Calculated properties

* AlMnS7Sm3 in P63: DFT (r2SCAN) mean-field ordering temperature excluding 4f moments 345 K, spin-wave bandwidth 36 meV, maximum spin-wave velocity 17 km/s